crystal	case	functional	remark	result
F in place of one Si atom 5.1 Å below the Si-terminated C49-TiSi2(021) surface	axes a < c < b	rev-vdW-DF2	the real surface would probably be partly covered by its own adatoms	height h of F above the top atoms of the bare surface -4.56 Å; distance of F from the ideal lattice position 0.80 Å; nearest-neighbor F–Si distance 1.86 Å; F Bader charge -0.91 e; maximum host-atom displacement Δr$_{max}$ 0.14 Å
the gas-phase dissociative electron attachment e⁻ + SbH2(tBu) → SbH2 + tBu⁻	-	PBE0-D3(BJ)//ωB97X-D3(BJ)	not checked against measurements	thermodynamic threshold energy at 0 K 2.19 eV
S at the Σ5 (210)[001] symmetric tilt grain boundary of Cu (fcc)	replacing Cu, 1.17 solute atoms per nm²	DFT-r2SCAN	-	nearest-neighbour S–Cu spacing (minimum) 2.22 Å; Bader partial charge on the S solute -0.81 e; increase in normal expansion over the pure, solute-free grain boundary 0.03 Å
hydroxylated α-cristobalite SiO$_{2}$(101) (single silanols, 4.9 OH/nm²)	Cl atom (in BClHO; bonded to B) of the adsorbed product of the step O-BCl2* + H2O → O-BCl(OH)* + HCl (earlier: BCl3 binds at O-H and loses Cl as HCl), coverage 0.61 × 10¹⁴ cm⁻²	PBEsol ΔSCF on r2SCAN+rVV10 geometries	not checked against measurements; the product may have lower forms	ΔE$_{B}$(Cl 2p3/2) relative to B-bonded Cl in BCl$_{3}$ gas -1.12 eV
hydroxylated m-ZrO$_{2}$($\bar{1}$11) slab carrying 4.5 bridging OH per nm²	HfCl4 adsorbed on a full inhibitor layer of butylphosphonic acid (bound by BuPO3H2 + OH* → PC4H10O3* + H2O; 4.5 per nm²), cell footprint 1.33 nm²	HSE06-D3(BJ)//r2SCAN+rVV10	not checked against measurements; includes a rearrangement of the surface; the reference layer relaxed to a lower form	non-dissociative adsorption energy (negative if bound) -1.42 eV
bare W(110)	W atom (in Cl3W; bonded to 3 Cl, and to 3 W of the surface) of reacted WCl5 (split into Cl3W (on W) and 2 × Cl (on W)), coverage 0.88 per nm²	r2SCAN ΔSCF on r2SCAN+rVV10 geometries	not checked against measurements; other products may be lower; less sure for a transition metal in a compound	tungsten 4f7/2 core-electron binding energy shift (ΔCEBE) from W bonded to 6 F in gaseous WF$_{6}$, after addition of the work function of the surface without adsorbate -9.52 eV; initial-state W 4f7/2 binding energy shift (vs. W bound to 6 F in gaseous WF$_{6}$, work function of the adsorbate-free surface added) -5.10 eV; screening contribution to the W 4f7/2 binding energy shift with respect to W bound to 6 F in gaseous WF$_{6}$, with the work function of the adsorbate-free surface added -4.42 eV
H2O adsorbed on fluorinated β-Ga2O3(010), with 2.9 terminal F and 8.7 bridging F per nm²	coverage 0.73 per nm², intact	rev-vdW-DF2//r2SCAN+rVV10	not checked against measurements; the surface is metastable, as it has a lower form	E$_{ad}$ (negative values indicate attraction to the surface) -1.48 eV
the gas-phase dissociative electron attachment e⁻ + ZnMe(OSiH3) → ZnMe⁻ + SiH3O	-	r2SCAN-D4//ωB97X-D3(BJ)	not checked against measurements	thermodynamic threshold energy at 0 K 3.77 eV
gaseous Cu(hfac)2(AsH3)	hfac: hexafluoroacetylacetonato	ωB97M-V//PBE0-D3(BJ)	-	ground-spin-state multiplicity 2
(0001)-oriented β-Si$_{3}$N$_{4}$ covered by NH$_{2}$ and NH species at respective areal densities of 6.0 and 6.0 per nm²	etch step (*N)2SnF2 + H2O(g) → (*N)SnF2(OH) + *NH (H2O breaking the Sn-N back bond; once the site has reacted with 1 HF; Sn in place of the reacting Si atom; the site also has a dative bond to *NH2), computational cell spanning 1.50 nm² in the surface plane	transition-state theory on rev-vdW-DF2//r2SCAN+rVV10	r2SCAN+rVV10 missed its lab check on barriers; a higher saddle may lie on the way	log10 of the reaction rate per free site in s⁻¹ from the gas phase at 1 Torr and 25 °C -8.8; log10 of the reaction rate per free site in s⁻¹ from the gas phase at 1 Torr and 250 °C -4.5; log10 of the reaction rate per free site in s⁻¹ from the gas phase at 1 Torr and 600 °C -2.0; log10(k/s⁻¹) for barrier crossing from the adsorbed state at 25 °C -7.4; log10(k/s⁻¹) for barrier crossing from the adsorbed state at 250 °C 0.7; log10(k/s⁻¹) for barrier crossing from the adsorbed state at 600 °C 4.9
gaseous GaCl3(NH3)	name: amminetrichlorogallium	ωB97M-V without VV10//ωB97X-D3(BJ)	-	total dipole moment 6.04 D
H interstitial near the Si(001) interface with Si$_{3}$N$_{4}$	interface 1, 2.1 Å deep in Si, 1 bonded Si neighbours when charged +1, 1 when charged -1	HISS	one site in one model; shallow levels aren't counted; its depth differs with its charge	most stable defect charge state with the Fermi energy at the top of the silicon valence band 1 e; stable charge state with the Fermi level at the conduction band minimum of Si 0.00 e
non-crystalline InGaZnO$_{4}$ carrying 6.9 OH per nm² of surface	Cl atom (in Cl2HOZr; bonded to Zr; accepting an H bond from O; one of 2 alike) of the adsorbed product of the step O-ZrCl3* + H2O → O-ZrCl2(OH)* + HCl (earlier: ZrCl4 binds at O-H and loses Cl as HCl), coverage 0.86 × 10¹⁴ cm⁻²	PBEsol ΔSCF on r2SCAN+rVV10 geometries	its lab check passed, but had no case like this; one small patch, and a learned potential made the glass; the surface is metastable, as it has a lower form; the product may have lower forms	Cl 2p3/2 binding energy (referenced to the vacuum level of the adsorbate-free surface, calibrated to one measured line) 202.92 eV
non-crystalline HfO$_{2}$ with 6.7 surface OH groups per square nanometer	reaction [C4H10O3P]H* + Hf(MeCp)2Me(OMe) → [C4H10O3P]Hf(MeCp)2(OMe)* + CH4 (Hf(MeCp)2Me(OMe) = methoxo(methyl)bis(methylcyclopentadienyl)hafnium) at a full inhibitor layer of butylphosphonic acid (bound by BuPO3H2 + OH* → PC4H10O3* + H2O; 3.3 per nm²), in-plane cell area 1.19 nm², pressure of the gas 10 Pa	transition-state theory on optB88-vdW//r2SCAN+rVV10	not checked against measurements; one patch of a glass that a learned potential made; with estimated vibrations	Arrhenius activation energy referenced to the adsorbed state at 250 °C 0.93 eV; log10 of the surface reaction rate constant relative to the adsorbed state, k in s⁻¹, T = 250 °C 3.4; log10 of the reactive sticking coefficient at 250 °C -5.1
amorphous mixed oxide of indium, gallium and zinc in the atomic proportions 2:1:1	Zn atom (neighbours O at 1.92, 1.96, 2.05 and 2.16 Å; nearest metal In at 3.02 Å), pristine, quenched model 2	r2SCAN ΔSCF	not checked against measurements; a learned potential made the glass	XPS chemical shift ΔE$_{b}$ of the Zn 2p level relative to its mean in the defect-free film 0.10 eV
gas-phase abstraction pathway from Pt(CH$_{3}$)$_{2}$(CO)$_{2}$ + H to Pt(CH$_{2}$)(CH$_{3}$)(CO)$_{2}$ + H$_{2}$	-	CCSD(T)//ωB97X-D3(BJ)	the same calculation in ωB97M-V missed its lab check on transition metals' reaction enthalpies	ΔH$_{r}$(T = 298 K) -28.0 kJ/mol